Computed values

SbB4As3O16 (space group I-4) by r²SCAN0 -> volume 11.7 Å³/atom
Rb3CuZn2Mo4O16 (space group I-42d) by r2SCAN -> density 4.30 g/cm³, energy above competing phases 9 meV/atom, cohesive energy 5.00 eV/atom